Simulation summary

[r²SCAN+rVV10] YBa3Se4 in Cmmm, No. 65: reflectivity (450 nm) = 16 %, reflectivity (550 nm) = 11 %, reflectivity (633 nm) = 8 %, reflectivity (650 nm) = 7 %
[r²SCAN+rVV10] Ga2PdI8 in C2/m, No. 12: m*_h,b = 0.62 mₑ, hole effective mass at 2° from the normal to the bc plane = 2.3 mₑ, m_h at 2° to [001] = 9.9 mₑ
[r2SCAN] RuMg2Er2 in I4/mmm, No. 139: resistivity–mean free path product along the worst axis = 18.7 ×10⁻¹⁶ Ω m²
[r2SCAN] SnGaS2 in I4/mcm, No. 140: colour parameter L* = 62, CIE 1976 a* coordinate = 0.00, b* = 10, CIELAB chroma C* = 10
[r2SCAN] BaAg6P2 in P4/mmm: ε_1 at 633 nm = -0.46, imaginary part of the dielectric constant at a wavelength of 633 nm = 9.4
[r2SCAN] Pt2CuSe4 in Fd-3m, No. 227: N(E_F) = 0.58 per eV per atom
[r2SCAN] AuCoTa2 in P4mm, No. 99: shear modulus = 74.9 GPa, Young's modulus = 201 GPa, Poisson's coefficient ν = 0.35, theoretical density = 16.1 g/cc, bulk modulus of elasticity = 217 GPa, universal elastic anisotropy (A_U) = 2.0
[r2SCAN] GdRhSi in Pnma: avg. Bader vol. (Gd) = 16.8 Å3, avg. Bader vol. (Rh) = 20.8 Å3, avg. Bader vol. (Si) = 17.1 Å3
[r²SCAN+rVV10] CuRb2Br5 in I4mm, No. 107: minimum Cu–Br interatomic distance = 2.38 angstrom, minimum Rb–Br interatomic distance = 3.52 angstrom
[r2SCAN] GaSc4TeSe2 in P2/m, No. 10: resistivity–mean free path product along the worst axis = 27.9 ×10⁻¹⁶ Ω m²
[r²SCAN+rVV10 shifted to the HSE06 gap] Zn2SrCs2S4 in C2/m, No. 12: c-axis refractive index at 589 nm = 2.12, index of refraction along b at a wavelength of 589 nm = 2.17, refractive index along a* (λ = 589 nm) = 2.18
[r²SCAN + SOC] ScO3H3 in R-3, No. 148: valence-band spin splitting = 0.00 meV, spin-splitting parameter α of the valence band = 0.00 eV Å, conduction-band spin splitting = 0.00 meV, conduction-band spin-splitting coefficient α = 0.00 eV Å
[r²SCAN+U+rVV10] VYKBr6 in P-31c, No. 163: magnetic moment at the V site = 2.60 μB
[r2SCAN] SnCu3 in R-3m, No. 166: N(E_F) = 0.26 per eV per atom
[r2SCAN] K2Cu2PaS4 in C2/m: band center ε_5f − E_VBM of occupied Pa states = -2.11 eV, 3p orbital population per S atom (occupied states) = 4.8, band center ε_3p − E_VBM of occupied S states = -4.53 eV
[r2SCAN] AgPt5P2 in Immm, No. 71: C_abs/V of a small sphere in water (400–700 nm) = 16 μm²/μm³, C_abs/V of a small sphere in water (700–1350 nm) = 5.1 μm²/μm³
[r²SCAN+rVV10] ordered Ba3BiSb0.5P0.5 in P21/c, No. 14: 5p orbital population per Ba atom (occupied states) = 6.0, band center ε_5p − E_VBM of occupied Ba states = -13.29 eV, 6s orbital population per Bi atom (occupied states) = 1.9, band center ε_6s − E_VBM of occupied Bi states = -9.19 eV, 6p orbital population per Bi atom (occupied states) = 4.9, band center ε_6p − E_VBM of occupied Bi states = -0.64 eV
[r²SCAN+rVV10] PuAg2Rb3Cl9 in C2/m, No. 12: Pu-projected spin moment magnitude from a calculation with spin-orbit coupling = 3.91 μB
[r2SCAN] NiMgSi3 in Cmmm, No. 65: reflectivity (450 nm) = 50 %, reflectivity (550 nm) = 48 %, reflectivity (633 nm) = 49 %, reflectivity (650 nm) = 50 %
[r2SCAN] Co3V4Zr2C3 in C2/c, No. 15: net spin moment = 0.00 μB/atom
[r2SCAN] BaB5O7F3 in Cmc21, No. 36: ΔE_hull = 2 meV/atom, atomisation energy per atom = 6.41 eV/atom, theoretical density = 3.15 g/cc
[r²SCAN+rVV10] Nb3SeI3Br4 in P3m1, No. 156: electron effective mass in the ab plane = 4.9 mₑ, m_e* along c = 1.1 mₑ
[r²SCAN+rVV10] CdS in R3m: ΔE_hull = 0.0 meV/atom, atomisation energy per atom = 2.99 eV/atom, theoretical density = 4.79 g/cc [experimental value: CdS (P63mc): cohesive energy 131.6 kcal/mol; CdS (greenockite, P63mc): density 4.9 g/cm³ (298 K)]
[r2SCAN] Ni6Lu3Si2 in Im-3m, No. 229: colour parameter L* = 85, CIE 1976 a* coordinate = -3, b* = 11, CIELAB chroma C* = 12
[r²SCAN+U] LiAcPuO5 in C2/c: ΔE_hull = 51 meV/atom, theoretical density = 7.45 g/cc
[r2SCAN] Ag4CuMg3 in I4/mmm, No. 139: bulk modulus K = 80 GPa
[r²SCAN+rVV10] MgGeF4 in C2, No. 5: band gap pressure coefficient = -149 meV/GPa, calculated band gap volume deformation potential = 4.14 eV, calculated hydrostatic deformation potential of the lowest direct gap (dE/d ln V) = 4.14 eV, bulk modulus of elasticity = 27.7 GPa
[r2SCAN] K2PbO2 in P-1: B/G ratio = 1.83, v_l = 2.99 km s⁻¹, transverse speed of sound = 1.68 km s⁻¹, average sound speed v_avg = 1.87 km s⁻¹, T_D = 197 K, κ_ph,min = 0.44 W/(m K)
[r2SCAN] Zr4NbAl3 in I4/mcm: magnitude of the Nb quadrupole coupling constant = 105 MHz, highest Nb NQR frequency = 17.5 MHz
[r²SCAN+rVV10] TiBi3Tl3Se8 in R-3m, No. 166: average net Bader charge per Tl atom = 0.58 e, average net Bader charge per Bi atom = 1.15 e, average net Bader charge per Ti atom = 1.76 e, average net Bader charge per Se atom = -0.87 e
[r2SCAN] PdLa3Ge2 in Pnma, No. 62: formation energy = -0.96 eV/atom
[r2SCAN] TiTa2Si in Cmcm: calculated band gap in the presence of spin-orbit coupling = 0.00 eV